Calculated properties

| Compound | System | Method | Remark | Diagonal component of the surface stress tensor along the 4.75 Å cell edge (tension positive) [N/m] | Surface stress σs perpendicular to the 4.75 Å cell vector (negative if compressive) [N/m] | Absolute shear surface stress along the 4.75 Å lattice vector [N/m] |
|---|---|---|---|---|---|---|
| freestanding (101̄0)-oriented α-Al₂O₃ (corundum structure, R3̄c) film 12 cation layers thick | indexed on a 4.8 × 4.8 × 13.0 Å cell, with 3 H2O taken up on each face per 62 Å² cell | r2SCAN+rVV10 | not checked against measurements | 0.04 | 0.58 | 0.65 |